First-principles data

ZnCu2La2SrTe3Se3 (Cm)
functional: r²SCAN+rVV10
static dielectric constant for point-charge screening: 13.4

Ru7Ti4As6 (Im-3m)
functional: r2SCAN meta-GGA
remark: the magnetic order is undecided
magnetization M: 0.0 μB/atom

Pt3NiCo2 (C2/m)
functional: r2SCAN meta-GGA
magnetization M: 1.0 μB/atom

Sc5Se2S6 (P4332)
functional: r²SCAN+rVV10
volume per atom: 22 Å3/atom